{"compound": "Si3N4 on the polar faces of GaN", "system": "N dangling bond (backed by three Ga) (charge -1; 0.9 Å into the GaN from the interface at the N face (000-1) of GaN; nearest its centre are N at 0.0 Å, Ga at 1.8 Å and Ga at 1.8 Å) in a stack", "method": "PBEsol on HSE06 geometries", "remark": "atoms' shifts narrowly missed their lab check; one small model of the interface", "initial-state contribution to the defect-induced N 1s binding-energy shift ΔEB, averaged over 3 atoms 3.1 Å from the defect center (algebraically higher of 2 distinct shifts at that distance) [eV]": -0.43, "defect-induced ΔEB(N 1s) (initial state, one atom 3.2 Å from the defect center, lower of 2 distinct values there) [eV]": -0.53, "initial-state contribution to the defect-induced N 1s binding-energy shift ΔEB, averaged over 3 atoms 3.2 Å from the defect center (algebraically higher of 2 distinct shifts at that distance) [eV]": -0.43}
{"compound": "polar-oriented Al0.25Ga0.75N with Si3N4 overlayers", "system": "N dangling bond (backed by two Si and one Ga) (charge +1; 1.4 Å into the amorphous Si3N4 from the interface at the metal face (0001) of Al0.25Ga0.75N; nearest its centre are N at 0.0 Å, N at 1.5 Å and Si at 1.9 Å) in a stack", "method": "PBEsol on HSE06 geometries", "remark": "atoms' shifts narrowly missed their lab check; one small model of the interface", "initial-state contribution to the defect-induced N 1s binding-energy shift of an atom 2.8 Å from the defect's center [eV]": 0.68, "initial-state N 1s binding-energy shift caused by the defect, mean over 2 atoms 2.9 Å from the defect's centre, the 3rd highest in value of 3 sorts there [eV]": 0.31, "initial-state N 1s BE shift due to the defect for the atom with the 2nd highest of 3 distinct values 2.9 Å from its center [eV]": 0.35, "defect-induced initial-state N 1s binding-energy shift for one atom 2.9 Å from the defect center (highest value among 3 site types at that distance) [eV]": 0.44, "initial-state contribution to the defect-induced N 1s binding-energy shift of an atom 3.0 Å from the defect's center [eV]": 0.43, "initial-state contribution to the defect-induced Si 2p binding-energy shift of an atom 3.0 Å from the defect's center [eV]": 1.16}